[r2SCAN meta-GGA] calcium tungsten nitride Ca2W2N5 [C2/m]: volume = 14.6 Å^3/atom
[HSE06 hybrid DFT] Ti4Rh4Sb3As [P-43m]: strong-absorption edge at α = 10 × 10⁴ cm⁻¹ = 2.505 eV, 589 nm reflectivity = 41.42 %, index of refraction at 589 nm = 4.611, Im(ñ) at 589 nm = 0.045, index of refraction at 193 nm = 2.002, Im(ñ) at 193 nm = 1.987
[GGA-PBEsol] ZnIn3AsSe4 [P1]: volume = 26.9 Å^3/atom
[vdW-DF2] Ba2Lu2O5 [C2/m] (remark: doubtful: it includes the strain energy of another functional's geometry): ΔH_f = -3.42 eV per atom